Calculated properties

When the gas-phase reaction Hf(CH3O)(MeCp)2(CH3) + Si(O)(OSiH3)2 → Hf(OSi(OSiH3)2(cyclo[C(CH3)CHCHCHCH]))(CH3O)(MeCp)(CH3) (second reactant: a molecular model of a silanone, which is an Si=O; surface modeled: silica) is calculated with ωB97M-V//ωB97X-D3(BJ) (remark: not checked against measurements), the activation enthalpy at 298 K relative to the separated reactants on the singlet surface is 6.0 kJ/mol.

When gaseous BCl2 (name: boron dichloride) is calculated with G0W0@ωB97X-D3(BJ)//ωB97X-D3(BJ) (remark: not checked against measurements), the electron binding energy of occupied level 1, numbered downward from the highest with degenerate levels taken together is 9.0 eV, the electron binding energy of occupied level 2, numbered downward from the highest with degenerate levels taken together is 12.4 eV, the electron binding energy of occupied level 3, numbered downward from the highest with degenerate levels taken together is 12.7 eV, the electron binding energy of occupied level 4, numbered downward from the highest with degenerate levels taken together is 13.6 eV, the electron binding energy of occupied level 5, numbered downward from the highest with degenerate levels taken together is 13.9 eV and the electron binding energy of occupied level 6, numbered downward from the highest with degenerate levels taken together is 14.2 eV.

When a surface O atom (bonded to Ga, and to Si of the adsorbate; 0.5 Å above the adsorbate-free surface's top heavy atom) beside reacted SiH2I2 (split into SiH2 (on O) and 2 × I (on Ga)) on bare (010) β-Ga$_2$O$_3$ (coverage 0.73 per nm²) is calculated with r2SCAN+rVV10 (remark: the surface is metastable, as it has a lower form; other products may be lower), the d(O–Ga) is 1.85 angstrom and the O–Si(ads) bond length is 1.60 angstrom.

When an anatase TiO$_2$/SnO$_2$ (001) superlattice (2 and 1 cation planes in turn, stress-free, space group I41/amd, the ideal anatase cell's axes a ≤ b, single domain at 0 K and fixed strain) is calculated with r2SCAN+rVV10 with PBEsol's Born charges and ε∞ (remark: this method missed its lab check), the mean zero-frequency dielectric permittivity ε(0) is 45.1, the out-of-plane static dielectric constant is 16.4, the static dielectric constant along a is 59.4, the ε$_b$(0) is 59.4 and the c-axis static dielectric constant is 16.4.